Simulation summary

1. LaCu2Sb2Se2O4 (Fmmm): rev-vdW-DF2 (remark: doubtful: the average over energy may be far from the value at the Fermi level itself, and can even change the other way) density of states within about 0.4 eV of the Fermi level 0.264 states/eV per atom
2. ordered SrHf0.75Zr0.25O3 (P-1), As substituting for O (As_O) (site 6 of 6), 1 in 24: vdW-DF2 (remark: doubtful: it includes the strain energy of another functional's geometry) substitution energy 8.8 eV
3. scandium bismuth telluride (Sc4BiTe3) (Pmm2): HSE06 hybrid DFT theoretical band gap 0.0 eV
4. lithium barium indium chloride (LiBaInCl6) (P312), neutral interstitial Cl (Cl_i), 27-atom cell: WC net spin moment of the cell 1 μB, largest spin moment on one atom 0.501 μB
5. Li2BiSbTe4 (P2/m), neutral Sb-on-Te antisite (Sb_Te) (next to 2 Bi, 3 Li and 1 Sb), 32-atom cell: r2SCAN meta-GGA mean outward shift of the defect site's first shell of neighbours 0.004 Å, largest shift of a host atom 0.181 Å
6. rock-salt HfN (Fm-3m), Ag substituting for Hf, 1 in 27: r2SCAN-L (remark: doubtful: it includes the strain energy of another functional's geometry) substitution energy 4.2 eV
7. ordered Hf0.25Zr0.75TiN (Pm), neutral missing N atom (v_N) (next to 5 Ti and 1 Zr), 24-atom cell: r2SCAN meta-GGA mean outward shift of the defect site's first shell of neighbours 0.072 Å, largest shift of a host atom 0.133 Å
8. Y-Zn-Bi compound Y5Zn2Bi (I4/mcm), neutral missing Y atom (v_Y) (12-fold site), 32-atom cell, from the pure elements: r2SCAN+D3(BJ)-ATM+SOC (remark: doubtful: it includes the strain energy of another functional's geometry) formation energy 2.2 eV
9. Co-Pt-Cu-Al compound Co2PtCu4Al3 (P3m1): r2SCAN meta-GGA lattice constant a 4.062 Å, lattice constant c 9.999 Å
10. yttrium scandium indium nitride (Y2Sc4InN7) (Imm2), neutral In-on-Y antisite (In_Y) (site 2 of 2), 28-atom cell: HISS theoretical widest gap near the Fermi level 2.331 eV, theoretical gap between filled and empty levels 2.331 eV
11. Co-Pd compound CoPd2 (C2/m): DFT (PBEsol) lowest optical phonon at the zone centre (negative if imaginary) 73.97 cm⁻¹
12. ZrSHBr, neutral missing Zr atom (v_Zr) in a sheet, 48-atom cell: HSE06 hybrid DFT (remark: doubtful) electron affinity 4.7 eV
13. La8AsTe4S3 (R-3m), neutral missing La atom (v_La) (next to 3 S and 3 Te), 32-atom cell: DFT (PBEsol) density of states within about 0.4 eV of the Fermi level 0.471 states/eV per atom
14. V8Al4CN3 (P-3m1): r2SCAN meta-GGA density of states within about 0.4 eV of the Fermi level 0.640 states/eV per atom
15. barium cobalt nitride (BaCo2N2) (I4/mcm), (101) surface, 7.5 Å film: vdW-DF2 density of states within about 0.2 eV of the Fermi level 0.505 states/eV per atom
16. ordered CdSe0.75Te0.25 (R3m), (11-20) surface, 4.4 Å film: r2SCAN meta-GGA theoretical band gap 2.3 eV